| formula | case | theory | remark | mean size of the quadrupole coupling C_Q of ⁶⁷Zn (over all) [MHz] | mean size of the quadrupole coupling C_Q of ⁶⁷Zn (over the 21 bonded to 4 O) [MHz] |
|---|---|---|---|---|---|
| amorphous InGaZnO4 of low density (5.24 g/cm³) | 24 Zn atoms, defect-free, quenched sample 3 | LAK on r2SCAN geometries | such values missed their lab check; a learned potential made the glass | 30.0 | 28.3 |